Calculated properties

r²SCAN ΔSCF on r²SCAN+rVV10 geometries run on clean cubic TaN(100) in a distorted geometry, Sn atom (in ClSn; bonded to Cl, and to Ta of the surface) of reacted SnCl4 (split into Cl2Sn (on Ta) and 2 × Cl (on Ta)), at a coverage of 0.65/nm² (remark: its lab check passed, but had no case like this; the thin slab distorts; the surface is metastable, as it has a lower form; the slab is probably too thin, so it may be 0.4 eV off; its calibration, in a metal, may not carry over; other products may be lower) finished: Sn 3d5/2 core-level binding energy (CLBE, Fermi-level reference, aligned to one measured peak) = 485.67 eV